Simulation summary

- tetragonal La2RhNiB2N2 [P-4m2, No. 115], point defect V(Ni)×, 32-atom supercell, referenced to the pure elements: DFT (LDA) (remark: doubtful: it includes the strain energy of another functional's geometry) formation energy E_f 2.28 eV
- ScSeCl, point defect Cl(Se)× in a sheet, 36-atom supercell, referenced to the pure elements: DFT-HSE06 (remark: doubtful: it includes the strain energy of another functional's geometry) formation energy E_f 0.48 eV
- monoclinic Zr2NiS4 [Cm, No. 8], point defect Zr(Ni)×, 35-atom supercell, referenced to the pure elements: r²SCAN+rVV10 formation energy E_f 0.11 eV
- rhombohedral MgPb3Se2Te2 [R3m, No. 160], point defect Te(Pb)× (site 2 of 3), 32-atom supercell, referenced to the pure elements: OFR2 (remark: doubtful: it includes the strain energy of another functional's geometry) formation energy E_f 2.02 eV
- tetragonal HfTi2N3 [P4/nmm, No. 129], point defect V(N)× (next to 1 Hf and 5 Ti), 48-atom supercell, referenced to the pure elements: DFT-HSE06 (remark: doubtful: it includes the strain energy of another functional's geometry) formation energy E_f 2.88 eV
- trigonal WAlN2 [P3m1, No. 156], point defect N(i)×, 32-atom supercell, referenced to the pure elements: DFT-PBEsol formation energy E_f 1.28 eV
- orthorhombic Rb2CdSn [Cmcm, No. 63], point defect V(Sn)×, 32-atom supercell, referenced to the pure elements: DFT-r2SCAN (remark: doubtful) formation energy E_f 1.94 eV
- rhombohedral SrLa2RuO6 [R-3, No. 148], point defect V(O)×, 30-atom supercell, referenced to the pure elements: DFT-r2SCAN formation energy E_f 4.50 eV
- tetragonal Sc6AlSn [P4/mmm, No. 123], point defect Al(Sc)× (next to 8 Sc and 4 Sn), 32-atom supercell, referenced to the pure elements: DFT-r2SCAN formation energy E_f -0.29 eV
- monoclinic Li2MnZrSe4 [P2/m, No. 10], point defect Zr(Li)× (site 1 of 2), 32-atom supercell, referenced to the pure elements: MACE-MPA-0 (machine-learned potential) (remark: not the ground state) formation energy E_f 0.43 eV
- trigonal Ti3InS6 [P-3m1, No. 164], point defect S(i)×, 30-atom supercell, referenced to the pure elements: DFT-HSE06 (remark: doubtful: it includes the strain energy of another functional's geometry) formation energy E_f -0.22 eV
- tetragonal Ba2AgIn3Sn4 [P-4m2, No. 115], point defect V(In)× (4-fold site), 30-atom supercell, referenced to the pure elements: MACE-MPA-0 (machine-learned potential) formation energy E_f 0.16 eV
- triclinic AlSeO4F [P-1, No. 2], point defect Al(Se)×, 28-atom supercell, referenced to the pure elements: DFT-HSE06 (remark: doubtful: it includes the strain energy of another functional's geometry) formation energy E_f 0.01 eV
- tetragonal Hf2PtAl2 [P4/mbm, No. 127], point defect Hf(Pt)×, 40-atom supercell, referenced to the pure elements: PET-MAD-S 1.6 (machine-learned potential) formation energy E_f 3.87 eV
- tetragonal Sr2NiTaO6 [I4/m, No. 87], point defect Ta(Sr)×, 40-atom supercell, referenced to the pure elements: DFT-PBEsol formation energy E_f 1.30 eV
- rhombohedral NaBa3NbO6 [R-3c, No. 167], point defect V(Nb)×, 44-atom supercell, referenced to the pure elements: r²SCAN+D3(BJ)-ATM formation energy E_f 16.28 eV